{"formula": "Sc2PdAg (110) surface", "sg": "P4/mmm", "case": "9.4 Å film", "xc": "DFT-LDA", "remark": "doubtful: it includes the strain energy of another functional's geometry", "surface energy [J/m²]": 1.34}
{"formula": "Mg2HfPt3 (10-10) surface", "sg": "P-3m1", "case": "3.9 Å film", "xc": "SevenNet-l3i5 (machine-learned potential)", "surface energy [J/m²]": 1.38}
{"formula": "NdRh2Ge2 (100) surface", "sg": "I4/mmm", "case": "4.1 Å film", "xc": "DFT (PBEsol)", "remark": "doubtful", "surface energy [J/m²]": 1.61}
{"formula": "Rh3Sn (111) surface", "sg": "Pm-3m", "case": "9.0 Å film", "xc": "DFT (PBEsol)", "surface energy [J/m²]": 1.56}
{"formula": "inverse perovskite Ba3SiO (001) surface", "case": "3.7 Å film", "xc": "DFT (PBEsol)", "surface energy [J/m²]": 0.54}
{"formula": "Mo2Rh2Pt5", "sg": "C2/m", "case": "(100) surface, 8.2 Å film", "xc": "DFT-LDA", "remark": "doubtful: it includes the strain energy of another functional's geometry", "surface energy [J/m²]": 2.81}
{"formula": "Hf6MnZn5", "sg": "Immm", "case": "(001) surface, 6.8 Å film", "xc": "SevenNet-l3i5 (machine-learned potential)", "surface energy [J/m²]": 1.09}
{"formula": "AlSiP3", "sg": "Pnma", "case": "(100) surface, 8.8 Å film", "xc": "PBEsol+D3(BJ)", "remark": "doubtful: it includes the strain energy of another functional's geometry", "surface energy [J/m²]": 1.20}
{"formula": "SrAuP (100) surface", "sg": "Immm", "case": "4.3 Å film", "xc": "SOGGA", "remark": "doubtful: it includes the strain energy of another functional's geometry", "surface energy [J/m²]": 0.93}
{"formula": "Sr2MgZn", "sg": "P4/mmm", "case": "(110) surface, 8.2 Å film", "xc": "HSE06 hybrid DFT", "remark": "doubtful: it includes the strain energy of another functional's geometry", "surface energy [J/m²]": 0.51}
{"formula": "MgGeN2 (001) surface", "sg": "P2_1/c", "case": "8.3 Å film", "xc": "r2SCAN meta-GGA", "surface energy [J/m²]": 2.04}
{"formula": "LaRhNiSnAs (100) surface", "sg": "P4/nmm", "case": "8.6 Å film", "xc": "HSE06 hybrid DFT", "remark": "doubtful: it includes the strain energy of another functional's geometry", "surface energy [J/m²]": 1.07}
{"formula": "TiNbMo2 (110) surface", "sg": "Fm-3m", "case": "4.5 Å film", "xc": "r2SCAN meta-GGA", "surface energy [J/m²]": 2.54}
{"formula": "Zr6N5O (010) surface", "sg": "C2/m", "case": "14.5 Å film", "xc": "r2SCAN meta-GGA", "surface energy [J/m²]": 3.01}
{"formula": "ZrTiSn (001) surface", "sg": "I4/mmm", "case": "7.8 Å film", "xc": "HSE06 hybrid DFT", "remark": "doubtful: it includes the strain energy of another functional's geometry", "surface energy [J/m²]": 1.37}
{"formula": "Pb5CdS6 (010) surface", "sg": "C2/m", "case": "12.3 Å film", "xc": "BEEF-vdW", "remark": "doubtful: it includes the strain energy of another functional's geometry", "surface energy [J/m²]": 0.35}
{"formula": "Sc2ZrO (10-10) surface", "sg": "P6_3/mmc", "case": "13.6 Å film", "xc": "SevenNet-l3i5 (machine-learned potential)", "surface energy [J/m²]": 0.51}
{"formula": "lithium azide (LiN3)", "sg": "C2/m", "case": "(010) surface, 11.5 Å film", "xc": "optB86b-vdW", "remark": "doubtful: it includes the strain energy of another functional's geometry", "surface energy [J/m²]": 0.35}
{"formula": "ScMnGe (10-10) surface", "sg": "P-62m", "case": "11.3 Å film", "xc": "DFT (PBEsol)", "surface energy [J/m²]": 2.06}
{"formula": "YAg8 (100) surface", "sg": "I4/mmm", "case": "8.8 Å film", "xc": "r2SCAN+SOC", "remark": "doubtful: it includes the strain energy of another functional's geometry", "surface energy [J/m²]": 0.99}
{"formula": "Hf4SiP", "sg": "P4/mcc", "case": "(101) surface, 10.1 Å film", "xc": "PET-OMAD-S (machine-learned potential)", "surface energy [J/m²]": 2.06}
{"formula": "HfTaNb (11-20) surface", "sg": "P3m1", "case": "7.0 Å film", "xc": "DFT (PBEsol)", "surface energy [J/m²]": 2.22}
{"formula": "TaIrO4 (001) surface", "sg": "C2/m", "case": "12.7 Å film", "xc": "OFR2", "remark": "doubtful: it includes the strain energy of another functional's geometry", "surface energy [J/m²]": 1.32}
{"formula": "Mg4VO5 (001) surface", "sg": "I4/m", "case": "8.5 Å film", "xc": "SevenNet-l3i5 (machine-learned potential)", "remark": "not the ground state", "surface energy [J/m²]": 0.82}